Relaxed structures from a DFT study of the C40 NbSi2(0001) / 7 atomic planes of Ta-terminated rock-salt TaN(111) / C40 NbSi2(0001) junction

They can include metastable forms and reference structures, such as a clean host or a free molecule. Learned potentials proposed many of the starting structures, and made any amorphous part.

One of the parted halves (15 Nb and 30 Si atoms), relaxed in r2SCAN with the first 18 atoms held:
45
Lattice="8.2779 0 0 -4.1389 7.1688 0 0 0 43" pbc="T T F"
Nb 4.139 0 6.5
Si 6.865 0.057 6.5
Si 5.552 2.332 6.5
Nb 0 2.39 6.5
Si 2.726 2.447 6.5
Si 1.413 4.722 6.5
Si -1.413 4.837 6.5
Nb 4.139 4.779 6.5
Si -2.726 7.111 6.5
Nb 2.069 1.195 8.697
Si 4.895 1.195 8.697
Si 7.522 1.195 8.697
Nb -2.069 3.584 8.697
Si 0.756 3.584 8.697
Si 3.383 3.584 8.697
Si -3.383 5.974 8.697
Si -0.756 5.974 8.697
Nb 2.069 5.974 8.697
Nb 0 0 10.9
Si 5.558 0.053 10.889
Si 6.858 2.337 10.889
Si 1.419 2.442 10.888
Nb 4.139 2.389 10.9
Si 2.72 4.727 10.889
Si -2.721 4.831 10.889
Nb 0 4.779 10.901
Si -1.418 7.116 10.888
Si 6.849 0.055 13.121
Si 5.567 2.334 13.12
Nb -0.001 2.391 13.054
Si 2.71 2.445 13.118
Si 1.429 4.725 13.12
Si -1.43 4.833 13.119
Nb 4.138 4.78 13.058
Si -2.709 7.114 13.117
Nb 0.002 7.167 13.056
Nb 2.071 1.194 15.248
Nb 6.206 3.586 15.25
Nb 2.072 5.973 15.25
Si -0.639 1.205 15.32
Si 4.774 1.19 15.32
Si 0.648 3.572 15.318
Si 3.499 3.581 15.319
Si -0.65 5.979 15.316
Si 4.786 5.978 15.316

One of the parted halves (21 N, 15 Nb, 30 Si and 28 Ta atoms), relaxed in r2SCAN with the first 18 atoms held:
94
Lattice="8.2779 0 0 -4.1389 7.1688 0 0 0 43" pbc="T T F"
Si 5.231 0.025 34.13
Si 6.544 2.3 34.13
Si 1.092 2.414 34.13
Nb 3.818 2.357 34.13
Nb -0.321 4.747 34.13
Si 2.405 4.689 34.13
Si 5.231 4.804 34.13
Si -1.734 7.079 34.13
Nb 3.818 7.136 34.13
Si 6.544 0.025 36.326
Si 5.231 2.3 36.326
Nb -0.321 2.357 36.326
Si 2.405 2.414 36.326
Si 1.092 4.689 36.326
Nb 3.818 4.747 36.326
Si -1.734 4.804 36.326
Si -3.047 7.079 36.326
Nb -0.321 7.136 36.326
Ta 2.962 1.67 17.611
Ta -0.606 5.754 17.639
Ta 5.947 0.647 17.651
Ta 5.339 3.731 17.696
Ta 2.417 4.66 17.701
Ta -3.587 6.758 17.736
Ta 0.014 2.672 17.79
N 4.184 0.304 18.885
N 1.383 1.17 18.888
N 6.321 2.25 18.915
N 3.617 3.202 18.914
N 0.631 4.612 18.879
N -2.249 5.476 18.887
N 2.759 6.422 18.901
Ta 4.145 5.084 19.946
Ta -0.516 0.966 19.969
Ta 1.712 3.029 19.956
Ta -1.138 3.951 19.963
Ta -1.599 7.074 20.249
Ta 4.721 1.88 20.346
Ta 1.098 6.142 20.315
N 2.404 4.635 21.238
N 5.334 3.746 21.254
N 6.173 0.571 21.431
N 2.802 1.747 21.433
N -0.008 2.655 21.417
N -3.538 6.788 21.361
N -0.757 5.559 21.462
Ta 4.169 0.259 22.548
Ta 6.321 2.325 22.646
Ta 0.665 4.533 22.638
Ta 3.593 3.481 22.672
Ta -2.564 5.276 22.727
Ta 2.981 6.205 22.721
Ta 1.143 1.328 22.85
N -1.75 7.055 23.751
N 7.617 0.834 23.866
N 4.597 1.952 23.945
N 1.785 3.077 23.895
N -1.168 4.058 23.868
N 1.229 6.17 24.001
N 4.018 4.913 24.213
Ta 2.845 1.6 25.15
Ta -0.065 2.582 25.12
Ta -0.588 5.795 25.104
Ta -3.5 6.633 25.122
Ta 5.924 0.749 25.256
Ta 5.404 3.655 25.31
Ta 2.187 4.618 25.349
Si -1.697 7.113 27.327
Si 1.19 2.374 27.378
Si 6.588 2.392 27.382
Si 0.952 6.976 27.445
Si 5.173 4.931 27.493
Nb 7.858 0.023 27.555
Nb 3.863 2.443 27.569
Nb -0.313 4.657 27.557
Si 2.392 4.775 27.806
Si 5.244 2.295 29.723
Nb -0.321 2.351 29.693
Si 2.432 2.418 29.747
Si -1.741 4.829 29.722
Si -3.052 7.083 29.705
Nb -0.333 7.142 29.701
Si 6.539 0.029 29.75
Si 1.034 4.665 29.812
Nb 3.85 4.745 29.798
Nb 1.755 1.163 31.934
Si 4.563 1.158 31.92
Si 7.216 1.168 31.923
Si 0.411 3.522 31.948
Nb 5.885 3.551 31.93
Si -1.065 5.947 31.929
Nb 1.745 5.944 31.94
Si 3.059 3.549 31.952
Si 4.579 5.961 31.95
